Calculated properties

According to DFT (PBEsol), CoNi2RuCu3 (#44) has a magnetization M of 0.39 μB per atom. At the HSE06 hybrid DFT level, neutral antisite Sb on the Ga sublattice (SbGa) (site 2 of 3) in Ga5Al2Sb7 (#1) (28-atom simulation cell, with respect to the elemental phases) (remark: doubtful: it includes the strain energy of another functional's geometry) shows a formation energy of 2.33 eV. According to HSE03, Pt6Ge3Si (#38) has a D(E) averaged from about 0.2 eV below to about 0.2 eV above EF of 0.339 states/eV per atom. At the r2SCAN meta-GGA level, neutral antisite Sb on the In sublattice (SbIn) (site 7 of 8) in In8P7Sb (#160) (48-atom simulation cell, with respect to the elemental phases) shows a formation energy of 1.68 eV. According to WC, a (001) film of Hf2CoNi6 (about 12 Å thick (on the ordered crystal's own axes), with Pt for the outermost Ni) has a magnetization M of 0.16 μB per atom. According to r2SCAN meta-GGA, the (10-10) surface plane of WCoGe (#189) (20.7-Å-thick slab) has a magnetization M of 0.52 μB per atom. At the HSE06 hybrid DFT level, the (10-11) surface plane of Ti7Cr6 (#166) (8.2-Å-thick slab) shows a calculated bandgap energy of 0.00 eV. At the HSE06 hybrid DFT level, the (010) surface plane of AgCuSnTe3 (#11) (6.4-Å-thick slab) (remark: doubtful: this k-mesh is coarse for a metal) shows an E_vac − E_VBM of 5.15 eV. According to r2SCAN meta-GGA, the (100) surface plane of SrMg2Ag4 (#139) (3.6-Å-thick slab) has a work function Φ of 4.23 eV. According to r2SCAN meta-GGA, the neutral N interstitial (N_i) in Ti3VTe8 (#166) (24-atom simulation cell, with respect to the elemental phases) (remark: doubtful: it includes the strain energy of another functional's geometry) has a formation energy of 0.54 eV. According to rVV10, a neutral P interstitial in Zr5P2Se4 (C2/m) (33-atom cell, from the pure elements) has a formation energy of 1.92 eV. At the r2SCAN+SOC level, a neutral vacancy on the Sb sublattice (VSb) (5-fold site) in Sr2CaPd4Sb3 (#115) (30-atom simulation cell, with respect to the elemental phases) (remark: doubtful: it includes the strain energy of another functional's geometry) shows a formation energy of 2.60 eV. At the r2SCAN meta-GGA level, TaSn4S6Se4 (#156) shows a D(E) averaged from about 0.4 eV below to about 0.4 eV above EF of 0.169 states/eV per atom. At the r2SCAN meta-GGA level, a neutral vacancy on the Ru sublattice (VRu) in Ru2NiB2 (#127) (40-atom simulation cell, with respect to the elemental phases) shows a formation energy of 1.37 eV. At the r2SCAN+rVV10 level, a neutral vacancy on the Fe sublattice (VFe) (site 2 of 2) in MnFe6Ga6 (#71) (supercell of 26 atoms) shows a D(E) averaged from about 0.4 eV below to about 0.4 eV above EF of 0.480 states/eV per atom, a near-EF spin polarization of -28.28 %, a cell spin magnetic moment of 32.29 μ_B and a maximum local spin moment of 3.964 μ_B. According to MS-B86bl, neutral antisite Ag on the Ga sublattice (AgGa) in BaMg2AgGa (#107) (supercell of 25 atoms) has a D(E) averaged from about 0.4 eV below to about 0.4 eV above EF of 0.645 states/eV per atom. At the DFT (PBEsol) level, the (001) surface plane of AuBiTe (#198) (10.3-Å-thick slab) shows an E_surf of 0.37 J/m². According to r2SCAN meta-GGA, K2ZnF4 (I4/mmm) has an enthalpy of formation of -2.87 eV/atom. At the r2SCAN meta-GGA level, a La atom occupying a Ba lattice site (LaBa) in BaAu3Si (#12) (1 of 6 replaced) shows a substitution energy of -0.20 eV. At the HSE06 hybrid DFT level, a Pd atom occupying a Ca lattice site (PdCa) in Ca2Al2O5 (C2A) (#46) (doped with 6.25% palladium) shows a lattice parameter a of 14.31 Å, a lattice parameter b of 5.412 Å, a c lattice constant of 5.236 Å, a mean dopant–neighbour distance over the 7 closest atoms of 2.395 Å and a ΔV_atom/V_atom of -0.159 %. According to MS-PBEl, a (11-20) surface slab of SrPdSb (film thickness ~9 Å, plane indexed on the ordered lattice, As replacing the outermost Sb atoms) has a D(E) averaged from about 0.2 eV below to about 0.2 eV above EF of 0.761 states/eV per atom. According to DFT-LDA, a Bi atom occupying a Te lattice site (Bi_Te) (site 1 of 3) in a sheet of V2Te3 (doped with 16.7% bismuth) (remark: doubtful) has a work function Φ of 4.77 eV. At the DFT (PBEsol) level, a neutral vacancy on the Ta sublattice (VTa) (4-fold site) in BaTa5O8 (#83) (supercell of 28 atoms) shows a D(E) averaged from about 0.4 eV below to about 0.4 eV above EF of 0.245 states/eV per atom. According to r2SCAN meta-GGA, a neutral vacancy on the Zr sublattice (VZr) (site 1 of 2) in Zr2TiNb3N6 (#156) (supercell of 48 atoms) has a mean outward relaxation of the nearest neighbours around the defect of 0.055 Å and a maximum change in position of a host atom of 0.061 Å.